Calculated properties

Ga4Co5Fe(110) surface (No. 123), 6.0 Å thick film by hybrid DFT (HSE06) (remark: doubtful) -> E_vac − E_F 4.52 eV
Ti2MnTe6, neutral Te vacancy (next to 1 Mn and 2 Ti) in a sheet, 27-atom cell by HLE17 (remark: doubtful) -> E_vac − E_F 5.92 eV
VMo2CrN4 (P-6m2), (11-20) surface, 6.9 Å film by DFT (r2SCAN) -> E_vac − E_F 4.12 eV
TiZrHf2N4(11-20) surface (No. 156), 6.2 Å thick film by DFT (r2SCAN) -> E_vac − E_F 3.88 eV
NiCo2Fe(110) surface (No. 99), 5.2 Å thick film by HISS -> E_vac − E_F 4.25 eV
TiBaH4(11-20) surface (No. 166), 6.9 Å thick film by hybrid DFT (HSE06) -> E_vac − E_F 1.40 eV
Zn6AuPt2(010) surface (No. 12), 7.6 Å thick film by DFT-PBEsol -> E_vac − E_F 4.57 eV
PdRh2La2(100) surface (No. 127), 11.0 Å thick film by DFT-PBEsol -> E_vac − E_F 3.19 eV
MnCoY2O6(010) surface (No. 14), 11.1 Å thick film by DFT (r2SCAN) (remark: doubtful: the run may have ended in a false, metastable or unconverged electronic or spin state) -> E_vac − E_F 4.54 eV
Al3TiHf2(10-10) surface (No. 194), 9.2 Å thick film by hybrid DFT (HSE06) -> E_vac − E_F 3.97 eV
In3Yb(111) surface (No. 221), 13.2 Å thick film by HISS -> E_vac − E_F 3.88 eV
Sn2Ag2Mg2Sr(10-10) surface (No. 166), 5.4 Å thick film by DFT-PBEsol -> E_vac − E_F 3.33 eV
GaAg2SrSi(100) surface (No. 107), 6.7 Å thick film by DFT (r2SCAN) -> E_vac − E_F 3.81 eV
Ag3Au2La3(10-10) surface (No. 189), 12.9 Å thick film by optPBE-vdW -> E_vac − E_F 3.23 eV
Ru2HoSi2(100) surface (No. 139), 4.1 Å thick film by hybrid DFT (HSE06) -> E_vac − E_F 4.31 eV
Hf4NiAl (P4/mcc), (101) surface, 8.1 Å film by DFT (r2SCAN) -> E_vac − E_F 3.75 eV
CsCl-type AlY(110) surface, 10.1 Å thick film by vdW-DF3-opt1 -> E_vac − E_F 3.48 eV
NiF3, (11-20) thin film, about 10 Å thick, with hydrogen in place of the outermost fluorine by DFT (r2SCAN) -> E_vac − E_F 6.49 eV
Ir4Ru(100) surface (No. 87), 15.1 Å thick film by MGGAC -> E_vac − E_F 5.07 eV
Zn2CoMn(100) surface (No. 139), 3.6 Å thick film by SOGGA -> E_vac − E_F 4.11 eV
AlIn2ScN4(11-20) surface (No. 160), 6.3 Å thick film by DFT-PBEsol -> E_vac − E_F 4.56 eV
Hf4C2AsSe (P-6m2), (11-20) surface, 8.5 Å film by hybrid DFT (HSE06) -> E_vac − E_F 3.70 eV
CaNbRh2, (110) film, about 9 Å thick (on the ordered crystal's own axes), with Sr for the outermost Ca by v2-sregTM -> E_vac − E_F 3.21 eV
TaNbWMo (F-43m), (110) surface, 4.5 Å film by DFT-PBEsol -> E_vac − E_F 4.60 eV